DFT results

dissociation of adsorbed CCCHO into adsorbed CCCO and H on Ru(10-15)
functional: rev-vdW-DF2
d(C–H) at the transition state for the bond being cleaved: 1.47 Å
ν‡ (magnitude of the imaginary frequency, fixed slab): 409 1/cm
net Bader charge of the adsorbate at the transition state: -0.95 e
ZPE difference between transition state and initial state: -0.15 eV